Simulation summary

Compound & Space group & Case & Theory & Remark & Result \\
\hline
B3 HfN & - & - & r²SCAN & doubtful & mean magnitude of the group velocity on the Fermi surface 7.944 10⁵ m/s \\
orthorhombic FeMnNi & Imm2, no. 44 & +2.4% biaxial strain in the (001) plane & GGA-PBEsol & doubtful & mean magnitude of the group velocity on the Fermi surface 2.188 10⁵ m/s; E_strain 20.30 meV per atom; average in-plane stress (tensile positive) 12.92 GPa \\
ZnPt & Pm-3m & - & WC & doubtful & mean magnitude of the group velocity on the Fermi surface 5.505 10⁵ m/s \\
L12 AgCu3 & Pm-3m, no. 221 & +1% biaxial strain in the (001) plane & AM05 & doubtful & mean magnitude of the group velocity on the Fermi surface 8.769 10⁵ m/s \\
L12-ordered Au3Cu & - & +1% uniaxial strain along [001] & WC & - & mean magnitude of the group velocity on the Fermi surface 8.248 10⁵ m/s \\
monoclinic Se & C2/m, no. 12 & at 4.5 GPa & LDA & - & mean magnitude of the group velocity on the Fermi surface 6.482 10⁵ m/s \\
RhMg & Pm-3m & on the lattice of RhAl & GGA-PBE & doubtful & mean magnitude of the group velocity on the Fermi surface 5.374 10⁵ m/s \\
rhombohedral AgNi & R-3m, no. 166 & - & RPBE & - & mean magnitude of the group velocity on the Fermi surface 3.248 10⁵ m/s; maximum spin magnetic moment on a single atom 0.288 μ_B \\
cubic Hg3Tl & Pm-3m, no. 221 & on the lattice of MgHg3 & GGA-PBEsol & doubtful & mean magnitude of the group velocity on the Fermi surface 13.90 10⁵ m/s \\
cubic Ga3Lu & Pm-3m, no. 221 & - & GGA-PBEsol & doubtful & mean magnitude of the group velocity on the Fermi surface 7.227 10⁵ m/s \\
Ti2MoPt & Fm-3m & - & GGA-PBE & - & mean magnitude of the group velocity on the Fermi surface 3.414 10⁵ m/s \\
Janus MoSSe & - & on the lattice of GeSSe & rev-vdW-DF2 & - & mean magnitude of the group velocity on the Fermi surface 2.257 10⁵ m/s; Voigt–Reuss–Hill shear modulus 25.77 GPa; aggregate Young's modulus Y (VRH) 57.58 GPa; elastic stiffness constant C11 94.40 GPa; elastic stiffness constant C12 5.07 GPa; elastic stiffness constant C13 6.28 GPa \\
L12 Fe3Pt & - & - & GGA-PBEsol & doubtful & mean magnitude of the group velocity on the Fermi surface 3.109 10⁵ m/s \\
PtCdSeTe & P4/mmm & on the lattice of PtGeSeTe & LDA & doubtful & mean magnitude of the group velocity on the Fermi surface 8.946 10⁵ m/s \\
trigonal Co3Fe & P-3m1, no. 164 & on the lattice of Co3Al & GGA-PBE & - & mean magnitude of the group velocity on the Fermi surface 2.278 10⁵ m/s; spin polarisation near the Fermi level -73.40 %; maximum spin magnetic moment on a single atom 2.531 μ_B; directionally averaged bare plasma frequency 5.355 eV; in-plane Drude plasma frequency 5.559 eV; unscreened plasma frequency along c 4.922 eV \\
tetragonal CdS2Sn & P4/mmm, no. 123 & on the lattice of SnGeS2 & GGA-PBEsol & doubtful & mean magnitude of the group velocity on the Fermi surface 6.641 10⁵ m/s \\